## SiO2 (space group P6222), +3% uniaxial strain along [0001], other dimensions held
PBEsol results
strain energy: 7.106 meV per atom
uniaxial stress (tension positive): 5.653 GPa

## iron triantimonide (FeSb3) (space group Im-3, no. 204)
SevenNet-0 (machine-learned potential) results
polycrystalline shear modulus in the Voigt-Reuss-Hill approximation: 19.75 GPa
Hill Young's modulus EH: 54.68 GPa
single-crystal elastic constant C11: 125.1 GPa
single-crystal elastic constant C12: 55.96 GPa
single-crystal elastic constant C44: 13.32 GPa
VRH Poisson's ratio: 0.385